Simulation summary

Task: estimate the DFT-r2SCAN result for Pb2OF2 (P-3m1, No. 164).
Answer: heat of formation -1.9 eV/atom

Q: What does DFT-r2SCAN give for CrSrAs (P4/nmm, No. 129)?
A: The heat of formation is -0.8 eV/atom.

Task: estimate the DFT-r2SCAN result for ZnCoBa4As4 (P-1, No. 2).
Answer: heat of formation -1.0 eV/atom

Q: What does r²SCAN+D4 give for (SCl3)(BF4) (P-1)?
A: The heat of formation is -1.8 eV/atom.

Q: What does r²SCAN+rVV10 give for MgCsAs (P4/nmm, No. 129)?
A: The heat of formation is -0.9 eV/atom.

Q: What does DFT-r2SCAN give for BeScP (P4/nmm, No. 129)?
A: The heat of formation is -0.8 eV/atom.

Q: What does DFT-PBE give for Cu3Ni7Te2 (P-4m2, No. 115)?
A: The heat of formation is 0.0 eV/atom.

Task: estimate the DFT-r2SCAN result for TiLu2PbO6 (P2_1/m, No. 11).
Answer: heat of formation -3.1 eV/atom

Q: What does DFT-r2SCAN give for Au2AgCsTe2 (C2/m, No. 12)?
A: The heat of formation is -0.5 eV/atom.

Q: What does DFT-r2SCAN give for R8 Ge?
A: The heat of formation is 0.2 eV/atom.

Task: estimate the DFT-r2SCAN result for GaOsSc2 (P4/mmm, No. 123).
Answer: heat of formation -0.6 eV/atom

Task: estimate the DFT-PBE result for TlAuCs2 (Fm-3m, No. 225).
Answer: heat of formation 0.0 eV/atom

Q: What does DFT-PBE give for VTiY2O6 (P2_1/c, No. 14)?
A: The heat of formation is -3.1 eV/atom.

Task: estimate the DFT-r2SCAN result for Be6O9B2 (C2/c, No. 15).
Answer: heat of formation -2.8 eV/atom

Q: What does DFT-r2SCAN give for ordered K0.5Li0.5Si (C2/c, No. 15)?
A: The heat of formation is -0.2 eV/atom.

Task: estimate the DFT-r2SCAN result for MnHF (Pmn2_1, No. 31).
Answer: heat of formation -1.4 eV/atom

Q: What does DFT-r2SCAN give for Pb2HgPdBa (P4/nmm, No. 129)?
A: The heat of formation is -0.5 eV/atom.

Q: What does DFT-r2SCAN give for InAgLi2 (F-43m, No. 216)?
A: The heat of formation is -0.3 eV/atom.

Task: estimate the DFT-r2SCAN result for ordered Cs1.5Rb0.5CdO2 (P2_1, No. 4).
Answer: heat of formation -1.2 eV/atom

Task: estimate the r²SCAN+rVV10 result for NiO2 (R-3m).
Answer: heat of formation -0.9 eV/atom

Q: What does r²SCAN+rVV10 give for TcTaTe4 (Pc, No. 7)?
A: The heat of formation is -0.4 eV/atom.

Task: estimate the DFT-r2SCAN result for HoHO (F-43m).
Answer: heat of formation -2.5 eV/atom

Task: estimate the DFT-r2SCAN result for CaZrSiO5 (P-1).
Answer: heat of formation -3.4 eV/atom

Q: What does r²SCAN+rVV10 give for ordered Ba0.5Sr0.5I2 (P2_12_12_1, No. 19)?
A: The heat of formation is -2.0 eV/atom.

Task: estimate the r²SCAN+rVV10 result for W2MoO2Br11 (P-1).
Answer: heat of formation -0.9 eV/atom

Task: estimate the DFT-HSE06 result for Cu3BS3 (R-3, No. 148).
Answer: heat of formation -0.3 eV/atom

Task: estimate the DFT-r2SCAN result for MoSc2B6 (R-3m, No. 166).
Answer: heat of formation -0.9 eV/atom

Q: What does DFT-r2SCAN give for Re5VB3 (P2, No. 3) (no spin)?
A: The heat of formation is -0.4 eV/atom.

Task: estimate the DFT-PBE result for Re4PrSi2 (Cmmm, No. 65).
Answer: heat of formation -0.4 eV/atom

Q: What does r²SCAN+rVV10 give for SnIn2Te4 (I-4, No. 82)?
A: The heat of formation is -0.3 eV/atom.

Q: What does r²SCAN+rVV10 give for MgAgAs-type SnAuEr?
A: The heat of formation is -1.0 eV/atom.

Task: estimate the DFT-r2SCAN result for LiUN2 (P-3m1).
Answer: heat of formation -1.3 eV/atom